Simulation summary

- Ti8Al2CN5 (P-3m1), gallium substitutional on aluminum, 25% Ga doping: DFT-PBEsol N(E) within ~0.4 eV of EF 0.346 states/eV per atom
- V11Pt (Immm): r2SCAN+SOC N(E) within ~0.4 eV of EF 1.100 states/eV per atom
- Ga4AlAsSb4 (R3m), indium substitutional on aluminum, on 1 of 4 sublattice sites: DFT-PBEsol N(E) within ~0.4 eV of EF 0.058 states/eV per atom
- TaW6Mo (P4/mmm), zirconium substitutional on tantalum, on 1 of 4 sublattice sites: DFT-HSE06 N(E) within ~0.4 eV of EF 0.316 states/eV per atom
- Sc2HfRu3 (P-3m1): DFT-PBEsol N(E) within ~0.4 eV of EF 0.678 states/eV per atom
- Ti3Re8Al (P3m1): DFT-r2SCAN N(E) within ~0.4 eV of EF 0.755 states/eV per atom
- FeIr4Co3 (I4/mmm), neutral antisite iridium on the cobalt sublattice (next to 4 Fe and 8 Ir), supercell size: 32 atoms: DFT-HSE06 N(E) within ~0.4 eV of EF 0.543 states/eV per atom, spin polarisation near the Fermi level 12.28 %, net spin magnetic moment per cell 44.27 μB, largest atomic spin magnetic moment 3.564 μB
- ordered Al0.125In0.875 (P-6m2): DFT-r2SCAN N(E) within ~0.4 eV of EF 0.438 states/eV per atom, enthalpy of mixing ΔH_mix with respect to pure P63/mmc aluminum and P63/mmc indium 72.21 meV/atom